OH-terminated α-cristobalite SiO2(101) bearing 4.9 single Si–OH groups per square nanometer, C atom (in a molecule with no bond to the surface; bonded to H, N and C; one of 2 alike) of intact adsorbed pyrrole, areal coverage of 0.61 per square nanometer
functional: HSE06 ΔSCF on r2SCAN+rVV10 geometries
remark: its lab check passed, but had no case like this
C 1s XPS peak position on a binding-energy scale zeroed at the adsorbate-free surface's vacuum level and calibrated with one measured line: 290.68 eV